Ti2MoCo6Ni3 (R3m), neutral Mo-on-Co antisite (next to 6 Co, 1 Mo, 2 Ni and 3 Ti), 36-atom cell
functional: HISS
mean density of states in a window of roughly ±0.4 eV centred on E$_F$: 0.400 states/eV per atom

Y$_3$Ir$_2$In$_4$ (P-6), neutral H at an interstitial site ($\mathrm{H_{i}}$), 27-atom cell
functional: r2SCAN+SOC
mean density of states in a window of roughly ±0.4 eV centred on E$_F$: 0.515 states/eV per atom

Pt$_2$Pd$_4$B (Fddd), In dopant on a Pd site ($\mathrm{In_{Pd}}$), 1 in 16
functional: DFT-HSE06
mean density of states in a window of roughly ±0.4 eV centred on E$_F$: 0.393 states/eV per atom

IrIn$_3$ (P4$_2$/mnm), Tl dopant on an In site ($\mathrm{Tl_{In}}$) (2-fold site), 1 in 24
functional: DFT-r2SCAN
mean density of states in a window of roughly ±0.4 eV centred on E$_F$: 0.289 states/eV per atom

TiAs (P2$_1$3), (001) surface plane, 12.5 Å film
functional: DFT-PBEsol
mean density of states in a window of roughly ±0.4 eV centred on E$_F$: 0.630 states/eV per atom

Ag$_3$Sb (P6$_3$/mmc)
functional: r2SCAN-L
mean density of states in a window of roughly ±0.4 eV centred on E$_F$: 0.287 states/eV per atom

HfTiV3Mo2 (C2/m)
functional: r2SCAN+SOC
mean density of states in a window of roughly ±0.4 eV centred on E$_F$: 1.271 states/eV per atom

Sc$_6$Te$_5$BrS$_6$ (Imm2), middle pair
functional: DFT-r2SCAN
mean density of states in a window of roughly ±0.4 eV centred on E$_F$: 0.321 states/eV per atom

TiPo (P6$_3$/mmc), Sn dopant on a Po site ($\mathrm{Sn_{Po}}$), 1 in 18
functional: SOGGA
remark: doubtful: the cells may differ in a second way, such as a distortion that only some of them made, so their differences needn't come from the stated change
mean density of states in a window of roughly ±0.4 eV centred on E$_F$: 1.136 states/eV per atom

Ba$_2$V$_2$O$_5$ (P4/mmm), Ti dopant on a vanadium site ($\mathrm{Ti_{V}}$), 1 in 8
functional: AM05
mean density of states in a window of roughly ±0.4 eV centred on E$_F$: 0.546 states/eV per atom
spin polarisation near the Fermi level: 47.46 %
maximum local spin moment: 1.940 μB

MnFe$_4$Ni$_{15}$ (P4/mmm)
functional: DFT-PBEsol
mean density of states in a window of roughly ±0.4 eV centred on E$_F$: 0.850 states/eV per atom
spin polarisation near the Fermi level: -42.60 %
G$_{VRH}$: 109.2 GPa
modulus of elasticity (Hill average): 281.2 GPa
elastic stiffness constant C$_{11}$: 311.5 GPa
elastic stiffness constant C$_{12}$: 175.2 GPa

cubic perovskite SrFeO$_3$, Ge dopant on a Fe site ($\mathrm{Ge_{Fe}}$), 12.5% Ge
functional: DFT (LDA)
mean density of states in a window of roughly ±0.4 eV centred on E$_F$: 0.273 states/eV per atom
spin polarisation near the Fermi level: -26.30 %
M$_{tot}$ per cell: 24.46 μB
maximum local spin moment: 2.935 μB

Pd$_5$Zn (C2/m)
functional: DFT-PBEsol
mean density of states in a window of roughly ±0.4 eV centred on E$_F$: 1.135 states/eV per atom
G$_{VRH}$: 56.69 GPa
modulus of elasticity (Hill average): 154.8 GPa
Poisson's ratio (Voigt–Reuss–Hill average): 0.365
speed of sound (longitudinal, polycrystalline): 4.811 km/s
transverse acoustic velocity v$_T$ in polycrystalline form: 2.216 km/s

CuPd$_6$AuSn$_4$ (P-3m1)
functional: DFT-r2SCAN
mean density of states in a window of roughly ±0.4 eV centred on E$_F$: 0.341 states/eV per atom

In2GaP2As (P-3m1), Se substituting for As, 1 in 4
functional: BEEF-vdW
mean density of states in a window of roughly ±0.4 eV centred on E$_F$: 0.463 states/eV per atom

CuGaSn2O6 (R3), Hg substituting for Ga, 1 in 4
functional: DFT-PBEsol
mean density of states in a window of roughly ±0.4 eV centred on E$_F$: 0.552 states/eV per atom

Sr$_3$TaTi$_2$O$_9$ (P-3m1), neutral Ta on the Ti site ($\mathrm{Ta_{Ti}}$), 45-atom cell
functional: N12
mean density of states in a window of roughly ±0.4 eV centred on E$_F$: 0.222 states/eV per atom

Hf$_3$Mn$_2$Ir (P4/mmm)
functional: DFT-r2SCAN
mean density of states in a window of roughly ±0.4 eV centred on E$_F$: 0.635 states/eV per atom
spin polarisation near the Fermi level: -59.45 %
maximum local spin moment: 0.644 μB

HfNb$_3$CN$_2$ (C2)
functional: optB88-vdW
mean density of states in a window of roughly ±0.4 eV centred on E$_F$: 0.414 states/eV per atom

Al$_2$AsSb (Cm)
functional: DFT-r2SCAN
mean density of states in a window of roughly ±0.4 eV centred on E$_F$: 0.271 states/eV per atom

4Hb-TaS2 (P63/mmc)
functional: BEEF-vdW
mean density of states in a window of roughly ±0.4 eV centred on E$_F$: 0.536 states/eV per atom

CoPt$_3$Ni$_3$ (Imm2)
functional: HISS
mean density of states in a window of roughly ±0.4 eV centred on E$_F$: 0.297 states/eV per atom
spin polarisation near the Fermi level: -23.50 %
maximum local spin moment: 2.419 μB

FeAl2 (P4/mmm), Cu substituting for Fe, 1 in 8
functional: SCAN+rVV10
mean density of states in a window of roughly ±0.4 eV centred on E$_F$: 0.431 states/eV per atom
spin polarisation near the Fermi level: -9.52 %
M$_{tot}$ per cell: 8.236 μB
maximum local spin moment: 1.752 μB

Y$_7$TaIr$_6$Au$_2$ (Imm2), far pair
functional: DFT-PBEsol
mean density of states in a window of roughly ±0.4 eV centred on E$_F$: 0.607 states/eV per atom
E(pair) − E(isolated defects): -0.381 eV

Ca$_2$Pd$_4$InSb$_3$ (P-4m2), neutral Pd on the Ca site ($\mathrm{Pd_{Ca}}$), 30-atom cell
functional: r2SCAN+SOC
mean density of states in a window of roughly ±0.4 eV centred on E$_F$: 0.468 states/eV per atom

Ca5Au4In (P4/mmm)
functional: DFT-PBEsol
mean density of states in a window of roughly ±0.4 eV centred on E$_F$: 0.555 states/eV per atom

Y$_4$PtGa$_{12}$ (Im-3m), Si dopant on a Ga site ($\mathrm{Si_{Ga}}$) (12-fold site), 1 in 24
functional: DFT-HSE06
mean density of states in a window of roughly ±0.4 eV centred on E$_F$: 0.237 states/eV per atom

CaSc$_2$Pd$_2$ (P4/mbm), neutral Ca vacancy ($\mathrm{V_{Ca}}$), 30-atom cell
functional: DFT-r2SCAN
mean density of states in a window of roughly ±0.4 eV centred on E$_F$: 0.771 states/eV per atom

Al$_3$N$_2$As (P6$_3$mc), neutral Al vacancy ($\mathrm{V_{Al}}$) (next to 1 N), 48-atom cell
functional: DFT-PBEsol
mean density of states in a window of roughly ±0.4 eV centred on E$_F$: 0.093 states/eV per atom

TiIrAl$_5$ (P4/mmm)
functional: DFT-r2SCAN
mean density of states in a window of roughly ±0.4 eV centred on E$_F$: 0.392 states/eV per atom

Mg8LaAg4 (I4/mmm)
functional: r2SCAN-L
mean density of states in a window of roughly ±0.4 eV centred on E$_F$: 0.530 states/eV per atom

Sr2Pd6CuAg3 (P-6m2)
functional: DFT-r2SCAN
mean density of states in a window of roughly ±0.4 eV centred on E$_F$: 0.376 states/eV per atom
alloy formation enthalpy from the P6/mmm parent compounds SrPd$_3$Cu$_2$ and SrPd$_3$Ag$_2$: 12.25 meV per atom